Within r2SCAN+rVV10, Tb7PtI12 in R-3, rhombohedral is found to have a per-atom electron population of the occupied Tb(5d) states of 2.1, a per-atom electron population of the occupied Pt(5d) states of 8.6, a VBM-referenced center of mass of the occupied Pt 5d partial DOS of -4.19 eV, a per-atom electron population of the occupied I(5p) states of 5.3 and a VBM-referenced center of mass of the occupied I 5p partial DOS of -4.50 eV.
C9H6O in P2_12_12_1, orthorhombic was studied in r2SCAN+rVV10, where its per-atom electron population of the occupied C(2p) states equals 2.8, its VBM-referenced center of mass of the occupied C 2p partial DOS equals -4.43 eV, its per-atom electron population of the occupied H(1s) states equals 0.7, its VBM-referenced center of mass of the occupied H 1s partial DOS equals -6.01 eV, its per-atom electron population of the occupied O(2p) states equals 4.6 and its VBM-referenced center of mass of the occupied O 2p partial DOS equals -3.45 eV.
Co2Ti3P6TeO24 in R3 was studied in r2SCAN+U, where its per-atom electron population of the occupied Te(5s) states equals 1.7, its VBM-referenced center of mass of the occupied Te 5s partial DOS equals -10.46 eV, its per-atom electron population of the occupied Te(5p) states equals 1.7, its VBM-referenced center of mass of the occupied Te 5p partial DOS equals -8.03 eV, its per-atom electron population of the occupied O(2p) states equals 5.0 and its VBM-referenced center of mass of the occupied O 2p partial DOS equals -5.34 eV.
Within r2SCAN+rVV10, ScHf3Te8 in R-3m, rhombohedral is found to have a per-atom electron population of the occupied Sc(3d) states of 1.8, an EF-referenced center of mass of the occupied Sc 3d partial DOS of -1.92 eV, a per-atom electron population of the occupied Hf(5d) states of 2.8, a per-atom electron population of the occupied Te(5s) states of 1.8, an EF-referenced center of mass of the occupied Te 5s partial DOS of -10.67 eV and a per-atom electron population of the occupied Te(5p) states of 4.4.
C25H35NO4 in P1, triclinic was studied in r2SCAN+rVV10, where its per-atom electron population of the occupied N(2p) states equals 3.4 and its VBM-referenced center of mass of the occupied N 2p partial DOS equals -5.48 eV.
PdSb2O6 in P-31m, trigonal was studied in DFT (r2SCAN), where its per-atom electron population of the occupied Pd(4d) states equals 8.4, its VBM-referenced center of mass of the occupied Pd 4d partial DOS equals -1.67 eV, its per-atom electron population of the occupied Sb(5s) states equals 0.7, its VBM-referenced center of mass of the occupied Sb 5s partial DOS equals -8.65 eV, its per-atom electron population of the occupied Sb(5p) states equals 1.1 and its VBM-referenced center of mass of the occupied Sb 5p partial DOS equals -5.25 eV.
Within DFT (r2SCAN), LuCuAl in P-62m, hexagonal is found to have a per-atom electron population of the occupied Lu(5d) states of 2.3, an EF-referenced center of mass of the occupied Lu 5d partial DOS of -2.35 eV, a per-atom electron population of the occupied Lu(4f) states of 14, an EF-referenced center of mass of the occupied Lu 4f partial DOS of -4.75 eV, a per-atom electron population of the occupied Cu(3d) states of 9.7 and an EF-referenced center of mass of the occupied Cu 3d partial DOS of -3.57 eV.
La2MgRh4Si3 in P-4m2, tetragonal was studied in DFT (r2SCAN), where its per-atom electron population of the occupied La(5d) states equals 2.2, its EF-referenced center of mass of the occupied La 5d partial DOS equals -2.78 eV, its per-atom electron population of the occupied La(4f) states equals 0.2, its EF-referenced center of mass of the occupied La 4f partial DOS equals -2.08 eV, its per-atom electron population of the occupied Rh(4d) states equals 8.4 and its EF-referenced center of mass of the occupied Rh 4d partial DOS equals -2.94 eV.